Calculated properties

Formula; Case; Method; Remark; Shift in the top-interface electron SBH from the unmodified interface's [eV]
Pt(111)/w-Al₀.₆₇Sc₀.₃₃N(0001)/Pt(111) capacitor in short circuit; 8-cation-plane film, zigzag-chain ordered alloy, fcc Pt electrodes strained in-plane to match the film, sharp interfaces, single domain, W monolayer in place of the interfacial Pt plane of the top electrode, P directed away from the top interface; LDA on r2SCAN+rVV10 geometries; not checked against measurements; -1.05